Simulation summary

[optPBE-vdW] PtAu2Zn3 [No. 123]: formation energy = -0.30 eV/atom
[mBEEF] Ag3VS2Te2 [No. 35]: volume = 29.4 Å³/atom